Task: estimate the RPBE on r2SCAN geometries result for interstitially incorporated Sn in amorphous TiN (initially placed in the largest voids and relaxed, averaged over sites) (remark: the same calculation in r2SCAN missed its lab check; a learned potential made the glass; the glass settled further at some sites; single hops understate the barrier to diffusion).
Answer: barrier of the easiest single hop 2.27 eV

Q: What does PBEsol on r2SCAN geometries give for interstitially incorporated Ta in amorphous Pd80Si20 (initially placed in the largest voids and relaxed, averaged over sites) (remark: the same calculation in r2SCAN missed its lab check; a learned potential made the glass; other atoms move most in some hops; single hops understate the barrier to diffusion)?
A: The barrier of the easiest single hop is 1.09 eV.

Q: What does PBEsol on r2SCAN geometries give for interstitially incorporated Hf in amorphous Ru37Ta37N26 (initially placed in the largest voids and relaxed, averaged over sites) (remark: the same calculation in r2SCAN missed its lab check; a learned potential made the glass; other atoms move most in some hops; single hops understate the barrier to diffusion)?
A: The barrier of the easiest single hop is 2.25 eV and the solution energy at the easiest hop's saddle (against bulk Hf) is 1.19 eV.

Task: estimate the r²SCAN result for interstitially incorporated Hf in amorphous Zr41Si11N48 (initially placed in the largest voids and relaxed, averaged over sites) (remark: this method missed its lab check; a learned potential made the glass; single hops understate the barrier to diffusion).
Answer: barrier of the easiest single hop 1.67 eV